MgAs$_4$ [P2$_1$/c, monoclinic] by PBEsol → formation energy from the elements -0.2 eV atom⁻¹; vs lab value: MgAs4 (P41212): formation enthalpy = -126 kJ/mol (298 K)
La2Ni4P3 [I-4m2] by r2SCAN+rVV10 → formation energy from the elements -1.0 eV atom⁻¹
Cd$_2$SnPbP$_3$Sb [P1, triclinic] by r2SCAN → formation energy from the elements 0.0 eV atom⁻¹
TeSe$_2$O$_6$ [P2$_1$/c, monoclinic] by MACE-MPA-0 (machine-learned potential) → formation energy from the elements -1.0 eV atom⁻¹
BaIr [Pnma, orthorhombic] by r2SCAN (remark: doubtful) → formation energy from the elements -0.3 eV atom⁻¹
HfTi3Cu2 [P4mm] by PBEsol → formation energy from the elements -0.1 eV atom⁻¹
Ta$_6$TiC$_7$ [R-3m, rhombohedral] by r2SCAN-L (remark: doubtful: it includes the strain energy of another functional's geometry) → formation energy from the elements -0.7 eV atom⁻¹
LaAuAlGa5 [P4mm] by LDA (remark: doubtful: it includes the strain energy of another functional's geometry) → formation energy from the elements -0.4 eV atom⁻¹